DFT results

Within r2SCAN+rVV10, ZrGaCsBr6 in #163 is found to have a principal EFG component Vzz at the Br site of 11.4 ×10²¹ V/m², a Br quadrupolar asymmetry parameter ηQ of 0.86, an absolute value of eQV_zz/h at the bromine nucleus of 84.8 MHz and a max. NQR freq. (Br) of 47.3 MHz. Within r2SCAN+U, Ag5Mn2F12 in C2/m is found to have a principal EFG component Vzz at the Mn site of 4.91 ×10²¹ V/m², a Mn quadrupolar asymmetry parameter ηQ of 0.03, an absolute value of eQV_zz/h at the manganese nucleus of 39.1 MHz and a max. NQR freq. (Mn) of 11.7 MHz. Within r2SCAN, YFe4Ge6 in I-42m is found to have a principal EFG component Vzz at the Y site of 8.96 ×10²¹ V/m², an Y quadrupolar asymmetry parameter ηQ of 0.26, a principal EFG component Vzz at the Fe site of 4.09 ×10²¹ V/m² and a Fe quadrupolar asymmetry parameter ηQ of 0.37. Within r2SCAN+rVV10, Cr4Ba2GeSe10 in #2 is found to have a principal EFG component Vzz at the Ge site of 1.47 ×10²¹ V/m², a Ge quadrupolar asymmetry parameter ηQ of 0.80, an absolute value of eQV_zz/h at the germanium nucleus of 6.95 MHz and a max. NQR freq. (Ge) of 1.10 MHz.